Computed values

According to GGA-PBEsol, the band of the bend of CH bonded to two C and Ir (the 4th highest in wavenumber of 8 such; one mode per cell) at the reacting site after the step O-H* + Ir(EtCp)(cod) → O-Ir(cod)* + EtCpH (cod = 1,5-cyclooctadiene) on α-cristobalite SiO$_{2}$(101) with a single-silanol density of 4.9 nm⁻² (1.6 nm² cell) (remark: not checked against measurements; another conformer than in r2SCAN+rVV10; the product may have lower forms; rough, from few k-points) has an infrared intensity (per cell, summed over both in-plane directions) of 16 km/mol.